Calculated properties

triclinic Zr₅N₂ (space group P-1, no. 2) by HSE06 hybrid DFT → density of states within about 0.4 eV of the Fermi energy 0.462 states/eV per atom
cubic UNi₄Zn (space group F-43m, no. 216), Li substitutional on Zn, substituted fraction x = 1/4 by PBEsol+SOC → density of states within about 0.4 eV of the Fermi energy 1.263 states/eV per atom
rhombohedral SrMgPdZn (space group R3m, no. 160), Ca substitutional on Sr, substituted fraction x = 1/13 by r2SCAN meta-GGA → density of states within about 0.4 eV of the Fermi energy 0.472 states/eV per atom
trigonal Mg₆Sn₂O (space group P-3m1, no. 164) by MS-PBEl → density of states within about 0.4 eV of the Fermi energy 0.260 states/eV per atom
trigonal K₃ScTa₂O₉ (space group P-3m1, no. 164) by WC → density of states within about 0.4 eV of the Fermi energy 0.558 states/eV per atom
ZrCu4Zn (space group F-43m) by r2SCAN meta-GGA → density of states within about 0.4 eV of the Fermi energy 0.330 states/eV per atom
tetragonal MnIrPt₂ (space group P4/mmm, no. 123), Ni substitutional on Ir, substituted fraction x = 1/8 by r2SCAN meta-GGA → density of states within about 0.4 eV of the Fermi energy 0.756 states/eV per atom, DOS spin polarization near EF 0.33 %, total spin magnetic moment of the cell 0.430 μ_B, maximum atom-resolved spin moment 3.860 μ_B
Y4AgIn (space group P4/mmm), Pt substituting for Ag, 1 in 4 by MS-PBEl → density of states within about 0.4 eV of the Fermi energy 1.161 states/eV per atom
WAl5 (space group P6322), Ta substituting for W, 1 in 6 by TPSS → density of states within about 0.4 eV of the Fermi energy 0.187 states/eV per atom
Hf2Ni9As (space group P4/mmm), Mo substituting for Hf, 1 in 8 by N12 → density of states within about 0.4 eV of the Fermi energy 0.534 states/eV per atom
cubic Pd₃In (space group Pm-3m, no. 221), Cu substitutional on In, Cu doping level: 25% by r2SCAN+D3(BJ)-ATM+SOC → density of states within about 0.4 eV of the Fermi energy 0.794 states/eV per atom
Zr3Ti3CoSeS (space group P-6) by vdW-DF3-opt1 → density of states within about 0.4 eV of the Fermi energy 0.825 states/eV per atom
tetragonal Mg₂Rh₅GaB₂ (space group P4/mbm, no. 127), Sn substitutional on Ga, substituted fraction x = 1/4 by DFT (PBEsol) → density of states within about 0.4 eV of the Fermi energy 0.268 states/eV per atom
tetragonal Sr₂Zn₄GaSn₃ (space group P-4m2, no. 115), neutral Sr vacancy, 30-site supercell by TM → density of states within about 0.4 eV of the Fermi energy 0.310 states/eV per atom
BaAuCu (space group P-6m2), Ni substituting for Au, 1 in 8 by DFT (PBEsol) (remark: doubtful) → density of states within about 0.4 eV of the Fermi energy 0.419 states/eV per atom
cubic ZnPb₃Se₄ (space group Pm-3m, no. 221) by r2SCAN meta-GGA → density of states within about 0.4 eV of the Fermi energy 0.177 states/eV per atom